Simulation summary

Compound	System	Theory	Remark	Core-level Al 2p3/2 binding-energy shift (relative to the substrate's own line) [eV]	Initial-state part of the Al 2p3/2 shift (relative to the substrate's own line) [eV]	Final-state (screening) part of the Al 2p3/2 shift (relative to the substrate's own line) [eV]
bare α-Al2O3(0001)	surface Al atom (bonded to 3 O, and to Cl of the adsorbate; 0.5 Å above the adsorbate-free surface's top heavy atom) beside reacted Cl2 (split into Cl (on O) and Cl (on Al)), coverage 0.73 per nm²	r2SCAN ΔSCF on r2SCAN+rVV10 geometries	its lab check passed, but had no case like this; other products may be lower	-0.92	-1.26	0.34